DFT results

We ran PBEsol+DMFT on Co substituting for Li in LiSc2NbO6 [R3] (1 in 4) and found that its highest long-lived on-site d-electron moment in the paramagnetic (PM) phase is 1.925 Bohr magnetons and its maximum short-time (τ = 0) d-shell moment is 1.963 Bohr magnetons.